Calculated properties

SnCdPb2Se4 [R3m]
functional: r2SCAN
volume per atom: 27 Å3/atom

NbCu2KS4 [Ama2]
functional: r2SCAN
volume per atom: 24 Å3/atom

ThCr2Si2-type Ni2BaAs2
functional: optB86b-vdW
ΔH_f: -0.7 eV atom⁻¹

W2InScN6 [Pm]
functional: vdW-DF3-opt2
theoretical minimum direct energy gap: 1.378 eV

TiNbSi2As2 [P4mm]
functional: PBEsol
ΔH_f: -0.7 eV atom⁻¹

ZnRh4La2Ge3 [P-4m2]
functional: MACE-MPA-0 (machine-learned potential)
modulus of rigidity (Hill average): 30.98 GPa
E_VRH: 84.87 GPa
C11: 148.6 GPa
C12: 66.79 GPa
C13: 102.1 GPa
C33: 153.8 GPa

AlS [P63/mmc]
functional: HSE06+D3
volume per atom: 22 Å3/atom

Al2Ag2Se3Te [C2], under biaxial strain of -1% in the (001) plane
functional: r2SCAN
volume per atom: 26 Å3/atom

Al5TaTi2 [Pmmm]
functional: PBEsol
lowest q = 0 optical phonon frequency ν_opt (minus sign if imaginary): 143.1 1/cm
electron-phonon interaction constant lambda: 0.235
average distance an electron travels between collisions at room temperature: 11.28 nm

MgLaPdAg [R3m]
functional: r2SCAN
product of resistivity and electron mean free path in the ab plane: 11.61 10⁻¹⁶ Ω m²
ρλ along the c-axis: 30.48 10⁻¹⁶ Ω m²

V2RhSi2 [P4/mbm]
functional: PET-OMat-S (machine-learned potential)
incompressibility: 173 GPa

LiRh2In [Fm-3m]
functional: HSE06
volume per atom: 15 Å3/atom